Computed values

1. InGaZnO4 in a low-density amorphous state at 5.24 g/cm³, O atom (bonded to 1 In, 1 Ga and 1 Zn; 3.20 Å from the defect) at interstitial H (charge -1; as H on metal; nearest metals Ga at 1.6 Å, In at 2.7 Å, Ga at 2.7 Å, Ga at 2.9 Å and Zn at 2.9 Å): r2SCAN meta-GGA (remark: such values missed their lab check; a learned potential made the glass; usually not the lowest form at this charge) quadrupole coupling C_Q of ¹⁷O 5.58 MHz, field-gradient asymmetry η 0.46